Calculated properties

Within r2SCAN+U, RuCoLaBaO6 [P2_1, #4] is found to have a calculated density of 6.95 g/cm3 and an energy relative to competing phases of -8 meV/atom.

Within r2SCAN meta-GGA, GaSmRbH7 [P-1, #2] is found to have a calculated density of 3.96 g/cm3 and an energy relative to competing phases of 48 meV/atom.

Within r2SCAN meta-GGA, AlGaPtO5 [P2/c, #13] is found to have a calculated density of 7.74 g/cm3 and a cohesive energy of 5.19 eV/atom.

Within r2SCAN meta-GGA, VTiLaO6 [P4mm, #99] is found to have a calculated density of 4.97 g/cm3, an energy relative to competing phases of 155 meV/atom and a cohesive energy of 6.51 eV/atom.

Within r2SCAN meta-GGA, SrTeF6 [P21/c] is found to have a calculated density of 4.14 g/cm3, an energy relative to competing phases of 20 meV/atom and a cohesive energy of 4.16 eV/atom.

MnRuO3(SO4) [P-3] was studied in r2SCAN+U+rVV10, where its calculated density equals 4.60 g/cm3, its energy relative to competing phases equals 100 meV/atom and its total DOS at the Fermi energy equals 0.05 per eV per atom.

Ti2CuSbO6 [P1, #1] was studied in r2SCAN+rVV10, where its calculated density equals 5.55 g/cm3, its energy relative to competing phases equals 62 meV/atom, its cohesive energy equals 5.82 eV/atom and its total DOS at the Fermi energy equals 0.03 per eV per atom.

Within r2SCAN meta-GGA, NiAcO2 [P4/mmm, #123] is found to have a calculated density of 9.27 g/cm3, an energy relative to competing phases of 161 meV/atom, a cohesive energy of 5.88 eV/atom and a total DOS at the Fermi energy of 0.09 per eV per atom.

Within r2SCAN meta-GGA, In2C [P2/m, #10] is found to have a calculated density of 6.28 g/cm3, a cohesive energy of 4.12 eV/atom and a total DOS at the Fermi energy of 0.31 per eV per atom.

Within r2SCAN meta-GGA, CoCe2Se4 [P2_1, #4] is found to have a calculated density of 5.83 g/cm3, an energy relative to competing phases of 49 meV/atom and a cohesive energy of 4.88 eV/atom.

Al3GaO6 [Pc, #7] (without spin polarization) was studied in r2SCAN meta-GGA, where its calculated density equals 4.67 g/cm3 and its cohesive energy equals 6.06 eV/atom.

Within r2SCAN+rVV10, WAlO5 [P-3, #147] is found to have a calculated density of 6.19 g/cm3, an energy relative to competing phases of 77 meV/atom and a cohesive energy of 6.23 eV/atom.